Computed values

* Co3Si (Cmcm), (001) surface, 5.5 Å film: DFT-HSE06 (remark: doubtful: it includes the strain energy of another functional's geometry) surface energy σ 1.3 J m-2
* TiSnS4(001) surface (P2_1/c), 12.2 Å film: DFT (LDA) (remark: doubtful: it includes the strain energy of another functional's geometry) surface energy σ 0.0 J m-2
* ferropseudobrookite (ferrous dititanate), (001) face, 5.0 Å film: PET-OMat-S (machine-learned potential) surface energy σ 1.1 J m-2
* MnCo3Al4(110) surface (P4/mmm), 10.0 Å film: DFT-r2SCAN (remark: doubtful: it includes the strain energy of another functional's geometry) surface energy σ 2.3 J m-2
* GaAl3As3Sb(11-20) surface (P3m1), 10.2 Å film: DFT-PBEsol surface energy σ 0.6 J m-2
* Ti4C2SSe(11-20) surface (P-6m2), 6.4 Å film: DFT-PBEsol surface energy σ 2.4 J m-2
* Zr2RhAu6(010) surface (C2/m), 5.8 Å film: SCAN+rVV10 (remark: doubtful: it includes the strain energy of another functional's geometry) surface energy σ 1.9 J m-2
* Pb2CdSTe2(11-20) surface (P-3m1), 4.3 Å film: DFT-r2SCAN surface energy σ 0.1 J m-2
* Co2AuSn4(0001) surface (R-3m), 9.0 Å film: DFT-HSE06 (remark: doubtful: it includes the strain energy of another functional's geometry) surface energy σ 1.0 J m-2
* InAl4AsSb4 (R3m), (11-20) surface, 6.5 Å film: MS1 (remark: doubtful: it includes the strain energy of another functional's geometry) surface energy σ 0.6 J m-2
* Cs2VF4(001) surface (I4/mmm), 7.3 Å film: vdW-DF-C09 (remark: not the ground state; doubtful: it includes the strain energy of another functional's geometry) surface energy σ 0.2 J m-2
* YHf2Zr3N6(100) surface (C2/m), 13.7 Å film: SevenNet-l3i5 (machine-learned potential) surface energy σ 1.3 J m-2